DFT results

W (Im-3m), (111) surface, 4.6 Å film / DFT (PBE) / workfunction: 4.0 eV [measured: work function 4.47 eV (single crystal, (111) face, clean surface)]
rutile VO2 (P42/mnm), (100) surface, 9.2 Å film / MACE-MPA-0 (machine-learned potential) / surface energy per unit area: 0.8 J m⁻²